DFT (r2SCAN) run on Y2ScPt6Pd3 [C2/m, monoclinic], biaxially strained by -1.5% in the (010) plane finished: lowest optical phonon frequency at Γ (imaginary shown as negative) = 78.82 cm^-1
PET-OMat-S (machine-learned potential) run on Mg2Sn3S5 [R-3m] finished: lowest optical phonon frequency at Γ (imaginary shown as negative) = 41.52 cm^-1
DFT (PBEsol) run on La2CrMoO8 [C2, monoclinic] finished: lowest optical phonon frequency at Γ (imaginary shown as negative) = -83.88 cm^-1
MACE-MPA-0 (machine-learned potential) run on NiCr2SnO6 [R3, rhombohedral] finished: lowest optical phonon frequency at Γ (imaginary shown as negative) = 166.9 cm^-1
PET-OMAD-S (machine-learned potential) run on Mg2ScSn [P4/mmm, tetragonal], P = 6 GPa finished: lowest optical phonon frequency at Γ (imaginary shown as negative) = 169.1 cm^-1
DFT (r2SCAN) run on Ga3PAsBi [Imm2, orthorhombic] finished: lowest optical phonon frequency at Γ (imaginary shown as negative) = 46.41 cm^-1, orientation-averaged phonon thermal conductivity at 300 K = 11.61 W/mK, average lattice thermal conductivity of the isotopically pure crystal at 300 K = 11.73 W/mK
GAM run on ScPdCoIn [F-43m, cubic] finished: lowest optical phonon frequency at Γ (imaginary shown as negative) = 154.7 cm^-1
SevenNet-0 (machine-learned potential) run on LaNiAs [I4_1md, tetragonal] finished: lowest optical phonon frequency at Γ (imaginary shown as negative) = 61.55 cm^-1
DFT (PBEsol) run on Pb4MgSe2Te3 [R3m, rhombohedral] finished: lowest optical phonon frequency at Γ (imaginary shown as negative) = 32.91 cm^-1
PET-OMat-S (machine-learned potential) run on B1 zinc monoselenide, biaxially strained by +3% in the (001) plane finished: lowest optical phonon frequency at Γ (imaginary shown as negative) = -90.00 cm^-1
hybrid DFT (HSE06) run on Ga2AlBAs4 [P-42m] finished: lowest optical phonon frequency at Γ (imaginary shown as negative) = 87.51 cm^-1
BEEF-vdW run on Hf2Zr2O [P4/mmm, tetragonal] finished: lowest optical phonon frequency at Γ (imaginary shown as negative) = 105.2 cm^-1
DFT (PBEsol) run on Ca3AsFBr2 [P4/mmm, tetragonal] finished: lowest optical phonon frequency at Γ (imaginary shown as negative) = -199.3 cm^-1, average high-frequency dielectric constant = 4.784, orientationally averaged refractive index in the long-wavelength limit = 2.187, refractive index difference ne − no = 0.149
DFT (r2SCAN) run on SiC2N4 [Pn-3m, cubic] finished: lowest optical phonon frequency at Γ (imaginary shown as negative) = -65.89 cm^-1, average high-frequency dielectric constant = 2.473, orientationally averaged refractive index in the long-wavelength limit = 1.573, refractive index difference ne − no = 0.000
DFT (PBEsol) run on MgSe2 [Pnnm, orthorhombic] finished: lowest optical phonon frequency at Γ (imaginary shown as negative) = 42.08 cm^-1, orientation-averaged phonon thermal conductivity at 300 K = 4.855 W/mK, average lattice thermal conductivity of the isotopically pure crystal at 300 K = 5.009 W/mK
DFT (r2SCAN) run on PdPt5Ag2 [Immm, orthorhombic], under uniaxial strain of +1.6% in the [001] direction finished: lowest optical phonon frequency at Γ (imaginary shown as negative) = 70.01 cm^-1